First-principles data

HSE06 hybrid DFT predicts that La2OTeS (space group Ima2) (remark: doubtful: it includes the strain energy of another functional's geometry) has a mixing energy relative to La2OS2 and La2OTe2 in the Ibam structure of 60.91 meV/atom.

HSE06 hybrid DFT gives La4O2Te3S (space group Cm) (remark: doubtful: it includes the strain energy of another functional's geometry) a mixing energy relative to La2OS2 and La2OTe2 in the Ibam structure of 39.89 meV/atom.